According to MACE-MPA-0 (machine-learned potential), Y₄Pt₄Sn₃Ge [P4̄3m, No. 215] (remark: doubtful: the cell and its end members may not have kept one structure) has an enthalpy of mixing ΔH_mix from the F4̄3m end members YPtSn and YPtGe of 6.866 meV atom⁻¹.

At the MS2 level, the (010) surface of MgCd2ZnTe4 [Cm] (11.5 Å film) shows a calculated minimum vertical band gap of 1.854 eV.